Calculated properties

## RuMnTlO6 [P312, No. 149]
DFT (r2SCAN) results
net magnetic moment μ: 0.0 μ_B/atom

## Ba2MnS4 [Pnma]
r2SCAN+rVV10 results
net magnetic moment μ: 0.4 μ_B/atom

## Rb2CdPu3O12 [P-1]
r2SCAN+U results
net magnetic moment μ: 0.1 μ_B/atom

## Bi2FeZr3Hf3 [P-62m, No. 189]
DFT (r2SCAN) results
net magnetic moment μ: 0.0 μ_B/atom

## Ce4N2S3 [C2/m, No. 12]
DFT (r2SCAN) results
net magnetic moment μ: 0.4 μ_B/atom

## LaGdO2 [R-3m]
DFT (r2SCAN) results
net magnetic moment μ: 0.0 μ_B/atom

## Fe2BiYO6 [R3, No. 146]
r2SCAN+U results
net magnetic moment μ: 0.0 μ_B/atom

## C14H6Cl2CuN2O8 [P-1]
r2SCAN+rVV10 results
net magnetic moment μ: 0.0 μ_B/atom